| formula | space group | case | experiment | theory | remark | result |
|---|---|---|---|---|---|---|
| Al3Pt4Ti | #123 | - | - | HSE06 | doubtful: it includes the strain energy of another functional's geometry | formation energy -1.10 eV per atom |
| Cd2CaS3 | #12 | on the lattice of CaMg2S3 | - | HLE16 | - | electron effective mass 0.51 electron masses |
| CaZrPI | R3m | on the lattice of SrZrPI | - | sX-LDA | - | theoretical band gap 0.00 eV |
| V6Zn2N | P4/mmm | - | - | PBEsol+DMFT | - | largest lasting moment of a d shell in the paramagnet 0.404 μB; largest instantaneous moment of a d shell 1.956 μB; mass enhancement of the quasiparticles 1.444 |
| fcc palladium | - | - | bulk modulus 193.1 GPa (fcc, 298 K, derived from single-crystal elastic constants) | PBEsol | - | bulk modulus 208 GPa |
| AlMgCsP2 | #12 | - | - | HSE06 | - | theoretical band gap 2.32 eV |
| Sc3MgC | #65 | - | - | PBEsol | - | volume 19.3 Å³ per atom |
| 27H-SiC | P3m1 | +1% biaxial strain in the (0001) plane, other dimensions held | unstrained SiC (phase not stated): band gap 2.86 eV (single crystal, 300 K, optical absorption) | HSE06 | - | theoretical band gap 2.83 eV |